Calculated properties

* interstitial N at the coincidence interface of Al-terminated θ-CuAl2(001) with two sheets of graphene, one solute atom per 1.08 nm², matched at 3:20 surface cells, rotated by 15°, graphene strained by 3.5% and -0.4%: r2SCAN+rVV10 (remark: not checked against measurements; an idealized interface, with no sites tried inside the graphene; may not be fully relaxed) free-surface segregation energy from an interstitial site in bulk CuAl2 (negative if bound) (solute on the graphene fracture surface) 5.57 eV
* interstitial O at the metastable form of the coincidence interface of Al-terminated θ-CuAl2(001) with N-terminated WC-type TaN(0001), interfacial solute density of one atom per 1.08 nm², 3:15 surface cells in coincidence at 15°, TaN side strained by 0.1% and -3.7%: r²SCAN (remark: not checked against measurements; an idealized interface, with no sites tried inside the TaN; the clean interface may be only metastable; a lower structure may exist; the fracture surfaces are metastable; the host has moments that may be an artifact; the conductor would break within itself first) E_seg^FS, interstitial solute from bulk CuAl2 to the CuAl2 fracture surface (negative = bound) -0.49 eV